Simulation summary

- Br-covered Ru(0001) at a coverage of 4.0 Br atoms/nm², starting from the clean surface, 0.76 nm² surface cell: r²SCAN+rVV10 (remark: from a provisional projection) ICOHP_avg,before of retained Ru–Ru back bonds for surface Ru that ends up bonded to 1 added Br -1.57 eV, post-modification mean ICOHP of surviving Ru-Ru back bonds at surface Ru bonded to 1 added Br -1.51 eV
- H/RuAl(110) with 8.0 H atoms nm⁻² adsorbed on the originally clean surface, 1.00 nm² surface cell: r²SCAN+rVV10 (remark: from a provisional projection; r2SCAN+rVV10's magnetism here may be an artefact) avg. ICOHP (Al–Ru back bonds, intact), before modification, surface Al binding 2 added H -1.89 eV, back-bond strength as mean ICOHP after modification, intact Al–Ru bonds of surface Al bonded to 2 added H -1.66 eV